| Formula | System | Method | Remark | Result |
|---|---|---|---|---|
| ferroelectric Pca2_1 ZrO2(001) film sandwiched between Mo(110) electrodes under short-circuit conditions | 8 cation planes thick, bcc Mo strained to fit the film, abrupt single-domain model, polarization counted from cubic fluorite, with 1 O added for each outermost cation at its top interface, polarized toward the top interface, at the interface that the polarization points away from | r²SCAN+rVV10 | not checked against measurements | O(film)–Mo(electrode) contacts per unit interface area 18.8 per nm²; smallest interatomic separation between film-side O and electrode-side Mo 2.07 Å; avg. contact length, film O to electrode Mo 2.18 Å; Zr(film)–Mo(electrode) contacts per unit interface area 26.3 per nm²; smallest interatomic separation between film-side Zr and electrode-side Mo 2.92 Å; avg. contact length, film Zr to electrode Mo 3.42 Å |
| a shorted capacitor of polar (Pca21) Hf0.5Zr0.5O2 (001) between Mo(110) electrodes | 8 cation planes thick, ordered alloy, bcc Mo strained to fit the film, abrupt single-domain model, polarization counted from cubic fluorite, with Sr in place of all the outermost cations and 1 O removed for each outermost cation at its top interface, polarized away from the top interface, at the interface that the polarization points away from | r²SCAN+rVV10 | not checked against measurements; the film reconstructed here | O(film)–Mo(electrode) contacts per unit interface area 11.4 per nm²; smallest interatomic separation between film-side O and electrode-side Mo 2.09 Å; avg. contact length, film O to electrode Mo 2.14 Å; Sr(film)–Mo(electrode) contacts per unit interface area 24.0 per nm²; smallest interatomic separation between film-side Sr and electrode-side Mo 3.15 Å; avg. contact length, film Sr to electrode Mo 3.73 Å |